We ran rigid-ion Morse (force field) on Mg5ZnO6 (space group C2/m) (-3% biaxial strain in the (001) plane, other dimensions held) and found that its energy relative to the unstrained structure is 24.01 meV atom⁻¹ and its mean in-plane stress σ∥ (positive = tensile) is -14.64 GPa.